Crystal & Case & Functional & Remark & Result \\
\hline
amorphous GaZnO_x (Ga/Zn = 1/1) & Ga atom (neighbours O at 1.81, 1.82 and 1.90 Å; nearest metal Zn at 2.72 Å; 1.73 Å from the defect) with the most spin in its sphere at an O vacancy holding one H (charge 0; as H on metal; the missing O was bonded to 2 Ga and 2 Zn; nearest metals Ga at 1.6 Å, Ga at 1.7 Å, Zn at 2.1 Å, Zn at 2.4 Å and Zn at 2.9 Å) & r2SCAN meta-GGA & a learned potential made the glass; this form is never the stable one in HSE06 & s contribution to the local spin moment in the PAW sphere 0.042 electrons; p-electron spin moment of the atom within its PAW sphere 0.052 electrons; d-projected spin population within the atomic PAW sphere 0.012 electrons \\
a-InGaZnO$_{4}$ & O atom (neighbours Ga at 1.86 Å (which has 5 O), In at 2.14 Å (5 O), In at 2.17 Å (4 O); 3.58 Å from the defect) at an O vacancy holding one H (charge 0; as H on metal; the missing O was bonded to 1 In, 1 Ga and 1 Zn; nearest metals Ga at 1.8 Å, In at 2.0 Å, Zn at 2.5 Å, Zn at 2.8 Å and Ga at 3.6 Å) & LAK on r2SCAN geometries & a learned potential made the glass; it may ionize in a larger cell; this form is never the stable one in HSE06 & s contribution to the local spin moment in the PAW sphere 0.007 electrons; p-electron spin moment of the atom within its PAW sphere 0.060 electrons \\
amorphous indium gallium zinc oxide with an atomic ratio of In:Ga:Zn = 1:3:2 & In atom (neighbours O at 2.11, 2.18, 2.18, 2.22, 2.23 and 2.26 Å; nearest metal Ga at 3.06 Å; 4.13 Å from the defect) at interstitial H (charge 0; as H on metal; nearest metals Zn at 1.7 Å, Zn at 1.9 Å, Zn at 2.7 Å, In at 2.8 Å and Zn at 2.8 Å) & r2SCAN meta-GGA & a learned potential made the glass; this form is never the stable one in HSE06 & s contribution to the local spin moment in the PAW sphere -0.001 electrons; p-electron spin moment of the atom within its PAW sphere 0.000 electrons; d-projected spin population within the atomic PAW sphere 0.001 electrons \\
amorphous indium gallium zinc oxide with an atomic ratio of In:Ga:Zn = 5:1:6 & O atom (neighbours Zn at 2.05 Å (which has 4 O), In at 2.30 Å (5 O), In at 2.33 Å (5 O); H at 0.972 Å; 0.97 Å from the defect) at an O vacancy holding two H (charge +1; as one H on metal and a hydroxyl; the missing O was bonded to 2 In and 1 Ga; nearest metals Ga at 1.9 Å, In at 2.4 Å, In at 2.5 Å, Zn at 3.2 Å and Zn at 3.7 Å) & HSE06 on r2SCAN geometries & a learned potential made the glass; this form is never the stable one in HSE06 & s contribution to the local spin moment in the PAW sphere 0.004 electrons; p-electron spin moment of the atom within its PAW sphere 0.035 electrons \\
amorphous indium gallium zinc oxide with an atomic ratio of In:Ga:Zn = 1:4:1 & O atom (neighbours Ga at 1.89 Å (which has 4 O), Ga at 1.98 Å (4 O), In at 2.15 Å (5 O), In at 2.39 Å (6 O); 2.85 Å from the defect) at an O vacancy (charge +1; the missing O was bonded to 1 In, 2 Ga and 1 Zn; nearest metals Ga at 1.8 Å, In at 2.3 Å, Zn at 2.7 Å, Ga at 2.8 Å and Zn at 3.2 Å) & HSE06 on r2SCAN geometries & a learned potential made the glass; this form is never the stable one in HSE06 & s contribution to the local spin moment in the PAW sphere 0.011 electrons; p-electron spin moment of the atom within its PAW sphere 0.065 electrons \\
amorphous In-Zn oxide (In:Zn = 1:2) & H atom (neighbours Zn at 1.74 Å (which has 3 O), Zn at 1.85 Å (4 O), In at 2.04 Å (4 O); nearest O at 2.58 and 2.65 Å) at an O vacancy holding one H (charge 0; as H on metal; the missing O was bonded to 1 In and 2 Zn; nearest metals Zn at 1.8 Å, Zn at 2.0 Å, In at 2.1 Å, In at 3.2 Å and Zn at 3.3 Å) & r2SCAN meta-GGA & a learned potential made the glass; it may ionize in a larger cell; this form is never the stable one in HSE06 & s contribution to the local spin moment in the PAW sphere 0.004 electrons \\
amorphous In-Ga-Zn oxide (In:Ga:Zn = 4:2:3) & O atom (neighbours In at 2.12 Å (which has 6 O), In at 2.14 Å (6 O), In at 2.18 Å (6 O); 2.84 Å from the defect) at an O vacancy (charge +1; the missing O was bonded to 2 In and 1 Ga; nearest metals Ga at 1.7 Å, In at 2.0 Å, In at 2.1 Å, In at 3.1 Å and Ga at 3.2 Å) & LAK on r2SCAN geometries & a learned potential made the glass; this form is never the stable one in HSE06 & s contribution to the local spin moment in the PAW sphere 0.005 electrons; p-electron spin moment of the atom within its PAW sphere 0.045 electrons \\
a-Ga$_{2}$O$_{3}$ & Ga atom (neighbours O at 1.87, 1.90, 1.93, 1.96 and 1.99 Å; nearest metal Ga at 2.90 Å; 4.67 Å from the defect) at an O vacancy holding one H (charge 0; as H on metal; the missing O was bonded to 3 Ga; nearest metals Ga at 1.7 Å, Ga at 1.9 Å, Ga at 2.5 Å, Ga at 3.3 Å and Ga at 3.3 Å) & LAK on r2SCAN geometries & a learned potential made the glass; this form is never the stable one in HSE06 & s contribution to the local spin moment in the PAW sphere 0.005 electrons; p-electron spin moment of the atom within its PAW sphere 0.004 electrons; d-projected spin population within the atomic PAW sphere 0.001 electrons \\
amorphous GaZnO_x (Ga/Zn = 1/5) & O atom (neighbours Ga at 1.85 Å (which has 3 O), Zn at 1.96 Å (4 O), Zn at 2.02 Å (4 O); 2.94 Å from the defect) at an O vacancy (charge +1; the missing O was bonded to 1 Ga and 2 Zn; nearest metals Ga at 1.7 Å, Zn at 1.9 Å, Zn at 2.3 Å, Zn at 3.3 Å and Zn at 3.6 Å) & HSE06 on r2SCAN geometries & a learned potential made the glass; the structure isn't a minimum in HSE06; this form is never the stable one in HSE06 & s contribution to the local spin moment in the PAW sphere 0.005 electrons; p-electron spin moment of the atom within its PAW sphere 0.049 electrons \\
amorphous In-Ga-Zn oxide (In:Ga:Zn = 3:2:1) & H atom (neighbours Ga at 1.57 Å (which has 3 O), Zn at 1.93 Å (4 O); nearest O at 2.43 and 2.63 Å) at an O vacancy holding one H (charge 0; as H on metal; the missing O was bonded to 1 Ga and 3 Zn; nearest metals Zn at 1.7 Å, Ga at 1.8 Å, Zn at 2.0 Å, In at 3.2 Å and Ga at 3.5 Å) & HSE06 on r2SCAN geometries & a learned potential made the glass; this form is never the stable one in HSE06 & s contribution to the local spin moment in the PAW sphere 0.001 electrons \\
amorphous InGaO_x (In/Ga = 1/5) & O atom (neighbours Ga at 1.82 Å (which has 4 O), Ga at 1.83 Å (4 O), In at 2.14 Å (4 O); 5.56 Å from the defect) at an O vacancy holding one H (charge 0; as H on metal; the missing O was bonded to 1 In and 2 Ga; nearest metals Ga at 1.8 Å, In at 2.1 Å, Ga at 2.7 Å, Ga at 3.5 Å and Ga at 3.6 Å) & HSE06 on r2SCAN geometries & a learned potential made the glass; it may ionize in a larger cell; this form is never the stable one in HSE06 & s contribution to the local spin moment in the PAW sphere 0.020 electrons; p-electron spin moment of the atom within its PAW sphere 0.029 electrons \\
amorphous GaZnO_x (Ga/Zn = 2/1) & Ga atom (neighbours O at 1.81, 1.87, 1.99 and 2.02 Å; nearest metal Ga at 3.05 Å; 1.84 Å from the defect) at an O vacancy (charge +1; the missing O was bonded to 3 Ga; nearest metals Ga at 1.8 Å, Ga at 1.8 Å, Ga at 2.6 Å, Ga at 3.5 Å and Ga at 3.5 Å) & HSE06 on r2SCAN geometries & a learned potential made the glass; this form is never the stable one in HSE06 & s contribution to the local spin moment in the PAW sphere 0.013 electrons; p-electron spin moment of the atom within its PAW sphere 0.020 electrons; d-projected spin population within the atomic PAW sphere 0.007 electrons \\
amorphous In-Ga-Zn oxide (In:Ga:Zn = 2:1:3) & Zn atom (neighbours O at 1.90, 1.92 and 1.94 Å; nearest metal In at 2.64 Å; 3.81 Å from the defect) at an O vacancy (charge +1; the missing O was bonded to 3 In and 1 Zn; nearest metals In at 2.3 Å, In at 2.4 Å, Zn at 2.5 Å, In at 2.8 Å and Ga at 3.0 Å) & HSE06 on r2SCAN geometries & a learned potential made the glass; this form is never the stable one in HSE06 & s contribution to the local spin moment in the PAW sphere 0.008 electrons; p-electron spin moment of the atom within its PAW sphere 0.036 electrons; d-projected spin population within the atomic PAW sphere 0.030 electrons \\
amorphous indium gallium zinc oxide with an atomic ratio of In:Ga:Zn = 1:1:2 & O atom (neighbours Ga at 1.82 Å (which has 4 O), Zn at 1.89 Å (4 O), Zn at 1.92 Å (3 O); 2.69 Å from the defect) at interstitial H (charge 0; as H on metal; nearest metals Zn at 1.6 Å, Zn at 2.1 Å, Zn at 2.8 Å, Zn at 3.2 Å and In at 3.3 Å) & r2SCAN meta-GGA & a learned potential made the glass; the structure isn't a minimum in HSE06; this form is never the stable one in HSE06 & s contribution to the local spin moment in the PAW sphere 0.005 electrons; p-electron spin moment of the atom within its PAW sphere 0.067 electrons \\
amorphous indium gallium zinc oxide with an atomic ratio of In:Ga:Zn = 1:1:4 & In atom (neighbours O at 2.12, 2.15, 2.17, 2.20 and 2.25 Å; nearest metal Ga at 3.00 Å; 2.13 Å from the defect) at an O vacancy (charge +1; the missing O was bonded to 1 In, 1 Ga and 1 Zn; nearest metals Ga at 1.7 Å, In at 2.1 Å, Zn at 2.4 Å, In at 3.5 Å and In at 3.5 Å) & LAK on r2SCAN geometries & a learned potential made the glass; it may ionize in a larger cell; this form is never the stable one in HSE06 & s contribution to the local spin moment in the PAW sphere 0.019 electrons; p-electron spin moment of the atom within its PAW sphere 0.015 electrons; d-projected spin population within the atomic PAW sphere 0.005 electrons \\
amorphous indium gallium zinc oxide with an atomic ratio of In:Ga:Zn = 2:3:1 & O atom (neighbours Ga at 1.93 Å (which has 3 O), Zn at 1.97 Å (4 O), Ga at 2.05 Å (5 O), In at 2.25 Å (5 O); 2.41 Å from the defect) at an O vacancy holding one H (charge 0; as H on metal; the missing O was bonded to 1 In and 2 Ga; nearest metals Ga at 1.8 Å, Ga at 1.9 Å, In at 2.2 Å, Ga at 3.5 Å and Ga at 3.8 Å) & LAK on r2SCAN geometries & a learned potential made the glass; this form is never the stable one in HSE06 & s contribution to the local spin moment in the PAW sphere 0.005 electrons; p-electron spin moment of the atom within its PAW sphere 0.039 electrons \\
amorphous indium gallium zinc oxide with an atomic ratio of In:Ga:Zn = 1:2:1 & Zn atom (neighbours O at 1.93, 1.97, 2.06 and 2.19 Å; H at 1.72 Å; nearest metal Ga at 2.93 Å; 1.72 Å from the defect) at interstitial H (charge 0; as H on metal; nearest metals Zn at 1.7 Å, Ga at 2.3 Å, Ga at 2.6 Å, Ga at 2.9 Å and Ga at 3.0 Å) & HSE06 on r2SCAN geometries & a learned potential made the glass; this form is never the stable one in HSE06 & s contribution to the local spin moment in the PAW sphere -0.007 electrons; p-electron spin moment of the atom within its PAW sphere 0.012 electrons; d-projected spin population within the atomic PAW sphere 0.065 electrons \\
amorphous indium gallium zinc oxide with an atomic ratio of In:Ga:Zn = 2:1:2 & In atom (neighbours O at 2.09, 2.12, 2.19, 2.24, 2.35 and 2.49 Å; nearest metal Zn at 2.97 Å; 4.72 Å from the defect) at an O vacancy (charge +1; the missing O was bonded to 1 In and 2 Ga; nearest metals Ga at 1.6 Å, Ga at 2.0 Å, In at 2.5 Å, Zn at 3.4 Å and Zn at 3.5 Å) & HSE06 on r2SCAN geometries & a learned potential made the glass; the structure isn't a minimum in HSE06; it may ionize in a larger cell; this form is never the stable one in HSE06 & s contribution to the local spin moment in the PAW sphere 0.001 electrons; p-electron spin moment of the atom within its PAW sphere 0.000 electrons; d-projected spin population within the atomic PAW sphere 0.000 electrons \\
amorphous indium gallium zinc oxide with an atomic ratio of In:Ga:Zn = 3:1:2 & Zn atom (neighbours O at 1.98, 2.00, 2.01 and 2.06 Å; H at 1.84 Å; nearest metal In at 2.91 Å; 1.84 Å from the defect) at interstitial H (charge 0; as H on metal; nearest metals Zn at 1.8 Å, In at 2.3 Å, In at 2.8 Å, Zn at 3.0 Å and Ga at 3.1 Å) & r2SCAN meta-GGA & a learned potential made the glass; the structure isn't a minimum in HSE06; this form is never the stable one in HSE06 & s contribution to the local spin moment in the PAW sphere -0.010 electrons; p-electron spin moment of the atom within its PAW sphere -0.005 electrons; d-projected spin population within the atomic PAW sphere 0.050 electrons \\